PdNiGe2 (P21/m, no. 11) by PET-OMat-S (machine-learned potential) → volume 15.2 Å³/atom
Zr4C3N (Pm-3m, no. 221), on the lattice of Ti4C3N by DFT (PBEsol) (remark: doubtful) → density of states within about 0.2 eV of the Fermi level 0.167 states/eV per atom